DFT results

InAl2PAs2 (#119) (-3% uniaxial deformation along [110], cell otherwise fixed) was studied in LDA, where its strain-induced change in total energy equals 7.545 meV/atom and its uniaxial stress σ (positive in tension) equals -3.409 GPa.

Within LDA, Bi3InS6 (#160) ((0001) biaxial strain, ε = +1.5%) is found to have a strain-induced change in total energy of 3.440 meV/atom and a mean in-plane stress (negative in compression) of 1.536 GPa.

Within PET-OMat-S (machine-learned potential), B20 CoSi (uniaxially strained by -1.2% along [110]) is found to have a strain-induced change in total energy of 1.478 meV/atom and a uniaxial stress σ (positive in tension) of -3.717 GPa.

ordered Cd0.25Zn0.75Te (#115) ((001) biaxial strain, ε = +0.8%) was studied in r2SCAN, where its strain-induced change in total energy equals 0.698 meV/atom and its mean in-plane stress (negative in compression) equals 0.461 GPa.

LaCoH6 (#166) ((0001) biaxial strain, ε = -0.5%) was studied in r2SCAN, where its strain-induced change in total energy equals 0.234 meV/atom and its mean in-plane stress (negative in compression) equals -0.905 GPa.

MgCdSSe (P3m1) (-1% biaxial strain in the (0001) plane) was studied in r2SCAN, where its strain-induced change in total energy equals 1.619 meV/atom and its mean in-plane stress (negative in compression) equals -0.927 GPa.

Within SCAN+rVV10, sphalerite (ZnS) (uniaxially strained by -3% along [001]) is found to have a strain-induced change in total energy of 3.107 meV/atom and a uniaxial stress σ (positive in tension) of -1.603 GPa.

Within r2SCAN, GaAlNAs (P2221) (+2% biaxial strain in the (010) plane) is found to have a strain-induced change in total energy of 6.199 meV/atom and a mean in-plane stress (negative in compression) of 3.117 GPa.

GeSiC2 (P-6m2) (+1.5% uniaxial strain along [1-100], other dimensions held) was studied in GFN1-xTB (tight binding) (remark: doubtful: it relaxed to a cell whose proportions differ from the given one's by over 8%), where its strain-induced change in total energy equals 4.773 meV/atom and its uniaxial stress σ (positive in tension) equals 5.530 GPa.

Pd3Si2 (#166) (ε_biax = +2.4% in the (0001) plane, all other strains zero) was studied in MACE-MPA-0 (machine-learned potential), where its strain-induced change in total energy equals 11.57 meV/atom and its mean in-plane stress (negative in compression) equals 4.862 GPa.

Within r2SCAN, Ag3Tl2BiO6 (#12) ((100) biaxial strain, ε = +1.6%) is found to have a strain-induced change in total energy of 2.601 meV/atom and a mean in-plane stress (negative in compression) of 1.570 GPa.

Within MACE-MPA-0 (machine-learned potential), Sr4Ti3O10 (I4/mmm) (-0.8% biaxial strain in the (110) plane) is found to have a strain-induced change in total energy of 1.566 meV/atom and a mean in-plane stress (negative in compression) of -2.446 GPa.

Within PBEsol, Sc2PbTiO6 (#146) ((0001) biaxial strain, ε = +3.6%) is found to have a strain-induced change in total energy of 29.97 meV/atom and a mean in-plane stress (negative in compression) of 10.64 GPa.

Within rigid-ion Morse (force field), theta-Al2O3 (ε_biax = +2% in the (001) plane, all other strains zero) is found to have a strain-induced change in total energy of 10.27 meV/atom and a mean in-plane stress (negative in compression) of 8.920 GPa.

LaBrClI (#6) (sheared by +2.25% between the [100] and [010] axes) was studied in PBEsol, where its strain-induced change in total energy equals 1.066 meV/atom and its tangential stress equals 0.494 GPa.

Within r2SCAN, AlInSbBi (#25) ((010) biaxial strain, ε = -1.6%) is found to have a strain-induced change in total energy of 4.895 meV/atom and a mean in-plane stress (negative in compression) of -1.462 GPa.

Ta2Nb2Pt (#8) (+3.6% uniaxial deformation along [010], cell otherwise fixed) was studied in SevenNet-l3i5 (machine-learned potential), where its strain-induced change in total energy equals 18.63 meV/atom and its uniaxial stress σ (positive in tension) equals 8.877 GPa.

ordered Cd0.25Zn0.75Se0.5Te0.5 (#6) (ε_biax = -3.6% in the (010) plane, all other strains zero) was studied in PET-MAD-S 1.6 (machine-learned potential), where its strain-induced change in total energy equals 28.03 meV/atom and its mean in-plane stress (negative in compression) equals -4.950 GPa.

Within r2SCAN+D3(BJ)-ATM, ε-Au3In (uniaxially strained by -3% along [001]) (remark: doubtful) is found to have a strain-induced change in total energy of 3.541 meV/atom.

ordered Sr0.25Ca0.75S (#123) (uniaxially strained by -0.75% along [110]) was studied in r2SCAN+D3(BJ), where its strain-induced change in total energy equals 0.575 meV/atom and its uniaxial stress σ (positive in tension) equals -1.046 GPa.

Within rVV10, GeSb2Te4 (#160) (uniaxially strained by +3% along [11-20]) is found to have a strain-induced change in total energy of 4.476 meV/atom and a uniaxial stress σ (positive in tension) of 1.362 GPa.

Within PBEsol, ordered Mg0.5Cd0.25Zn0.25O (#166) (+3% uniaxial deformation along [0001], cell otherwise fixed) is found to have a strain-induced change in total energy of 7.781 meV/atom and a uniaxial stress σ (positive in tension) of 8.535 GPa.

YRhTe (#216) (ε_biax = -2.4% in the (111) plane, all other strains zero) was studied in PBEsol, where its strain-induced change in total energy equals 22.22 meV/atom and its mean in-plane stress (negative in compression) equals -6.966 GPa.

ScTl2InCl6 (#146) (uniaxially strained by +3% along [1-100]) was studied in MACE-MPA-0 (machine-learned potential), where its strain-induced change in total energy equals 1.090 meV/atom and its uniaxial stress σ (positive in tension) equals 0.337 GPa.